Simulation summary

1. BN (F-43m), Fe on B's site, net spin 5 μB at charge 0 and 4 μB at charge -1: HSE06 (remark: such energies were too low in their lab check) vertical emission energy for radiative capture of an electron by the defect in charge state 0 2.17 eV, vertical electron photoionization energy of the defect in charge state -1 2.96 eV, vertical emission energy for radiative hole capture at charge state -1 2.83 eV, vertical optical transition energy for hole ionization at q = 0 3.61 eV
2. SiH(CH3)3 adsorbed on the Ir(111) surface precovered with 7.8 × 10^14 Cl atoms/cm², 1.03 nm² cell: rev-vdW-DF2 (remark: this method missed its lab check on clean surfaces; it may split as it lands; the search may have missed a lower arrangement of the layer) shift in adsorption energy vs. the clean surface (positive if weaker) 0.13 eV